mBEEF run on orthorhombic Ag2AlBa [Cmcm, orthorhombic] finished: density of states within about 0.4 eV of the Fermi level = 0.590 states/eV per atom
DFT (r2SCAN) run on BaCo2Ga2 [I4/mmm] finished: density of states within about 0.4 eV of the Fermi level = 0.652 states/eV per atom
DFT (r2SCAN) run on monoclinic InNb2Ta [P2/c, monoclinic], 2/2 superlattice finished: density of states within about 0.4 eV of the Fermi level = 0.717 states/eV per atom
DFT (r2SCAN) run on tetragonal Au2CdSc4Tl [P4/mmm, tetragonal], 2/2 superlattice finished: density of states within about 0.4 eV of the Fermi level = 0.769 states/eV per atom